| Crystal | Symmetry | Method | Result |
|---|---|---|---|
| tetragonal silver magnesium selenide (AgMgSe2) | P4/mmm, No. 123 | DFT-r2SCAN | imaginary part of the interband dielectric function at 0.5 eV 25; imaginary part of the interband dielectric function at 0.75 eV 10; imaginary part of the interband dielectric function at 1 eV 4.1; imaginary part of the interband dielectric function at 1.25 eV 1.8; imaginary part of the interband dielectric function at 1.5 eV 1.4; imaginary part of the interband dielectric function at 2 eV 4.6 |
| tetragonal Mg5Pd4Sn intermetallic | P4/mmm, No. 123 | DFT-r2SCAN | imaginary part of the interband dielectric function at 3 eV 5.9; imaginary part of the interband dielectric function at 5 eV 4.0 |
| cubic TaCo4Ir intermetallic | F-43m, No. 216 | DFT-r2SCAN | imaginary part of the interband dielectric function at 3 eV 22; imaginary part of the interband dielectric function at 5 eV 10 |
| tetragonal ScPd4Ag3 intermetallic | I4/mmm, No. 139 | DFT-r2SCAN | imaginary part of the interband dielectric function at 3 eV 16; imaginary part of the interband dielectric function at 5 eV 5.2 |
| cubic titanium tantalum nitride (Ti7TaN8) | Fm-3m, No. 225 | DFT-r2SCAN | imaginary part of the interband dielectric function at 0.5 eV 32; imaginary part of the interband dielectric function at 0.75 eV 13; imaginary part of the interband dielectric function at 1 eV 6.1; imaginary part of the interband dielectric function at 1.25 eV 4.4; imaginary part of the interband dielectric function at 1.5 eV 2.8; imaginary part of the interband dielectric function at 2 eV 1.6 |
| orthorhombic LaIr2Ga5 intermetallic | Immm, No. 71 | DFT-r2SCAN | imaginary part of the interband dielectric function at 0.5 eV 41; imaginary part of the interband dielectric function at 0.75 eV 35; imaginary part of the interband dielectric function at 1 eV 35; imaginary part of the interband dielectric function at 1.25 eV 24; imaginary part of the interband dielectric function at 1.5 eV 21; imaginary part of the interband dielectric function at 2 eV 18 |
| orthorhombic silver gold telluride (AgAuTe2) | Immm, No. 71 | r2SCAN+rVV10 | imaginary part of the interband dielectric function at 3 eV 9.4; imaginary part of the interband dielectric function at 5 eV 8.0 |
| orthorhombic tungsten cobalt boride (W3CoB3) | Cmcm, No. 63 | DFT-r2SCAN | imaginary part of the interband dielectric function at 3 eV 16; imaginary part of the interband dielectric function at 5 eV 13 |
| monoclinic La6GeSb2Se3 | C2/m, No. 12 | r2SCAN+rVV10 | imaginary part of the interband dielectric function at 3 eV 7.8; imaginary part of the interband dielectric function at 5 eV 8.0 |
| hexagonal Ni2SbTe2 | P63/mmc, No. 194 | r2SCAN+rVV10 | imaginary part of the interband dielectric function at 0.5 eV 52; imaginary part of the interband dielectric function at 0.75 eV 37; imaginary part of the interband dielectric function at 1 eV 36; imaginary part of the interband dielectric function at 1.25 eV 40; imaginary part of the interband dielectric function at 1.5 eV 19; imaginary part of the interband dielectric function at 2 eV 25 |
| monoclinic SnBi intermetallic | C2/m, No. 12 | r2SCAN+rVV10 | imaginary part of the interband dielectric function at 0.5 eV 123; imaginary part of the interband dielectric function at 0.75 eV 84; imaginary part of the interband dielectric function at 1 eV 51; imaginary part of the interband dielectric function at 1.25 eV 38; imaginary part of the interband dielectric function at 1.5 eV 29; imaginary part of the interband dielectric function at 2 eV 15 |
| tetragonal Y4HfIr5 intermetallic | P4/mmm, No. 123 | DFT-r2SCAN | imaginary part of the interband dielectric function at 0.5 eV 109; imaginary part of the interband dielectric function at 0.75 eV 61; imaginary part of the interband dielectric function at 1 eV 41; imaginary part of the interband dielectric function at 1.25 eV 29; imaginary part of the interband dielectric function at 1.5 eV 18; imaginary part of the interband dielectric function at 2 eV 11 |
| cubic titanium rhodium aluminum nitride (Ti3RhAl2N) | Fd-3m, No. 227 | DFT-r2SCAN | imaginary part of the interband dielectric function at 0.5 eV 98; imaginary part of the interband dielectric function at 0.75 eV 56; imaginary part of the interband dielectric function at 1 eV 37; imaginary part of the interband dielectric function at 1.25 eV 27; imaginary part of the interband dielectric function at 1.5 eV 27; imaginary part of the interband dielectric function at 2 eV 16 |
| tetragonal titanium manganese boride (TiMn2B2) | I4/mmm, No. 139 | DFT-r2SCAN | imaginary part of the interband dielectric function at 0.5 eV 50; imaginary part of the interband dielectric function at 0.75 eV 36; imaginary part of the interband dielectric function at 1 eV 46; imaginary part of the interband dielectric function at 1.25 eV 33; imaginary part of the interband dielectric function at 1.5 eV 34; imaginary part of the interband dielectric function at 2 eV 27 |
| orthorhombic strontium indium germanide (Sr4InGe3) | Pmm2, No. 25 | DFT-r2SCAN | imaginary part of the interband dielectric function at 3 eV 11; imaginary part of the interband dielectric function at 5 eV 5.3 |
| trigonal scandium titanium tin carbide (Sc3TiSn2C2) | P3m1, No. 156 | DFT-r2SCAN | imaginary part of the interband dielectric function at 3 eV 12; imaginary part of the interband dielectric function at 5 eV 9.5 |